DFT results

RPA@r2SCAN gives Mo2AlSiGe2 in Amm2 an excess enthalpy over a mechanical mixture of I4mm MoAlGe and I4mm MoSiGe of -4.104 meV per atom.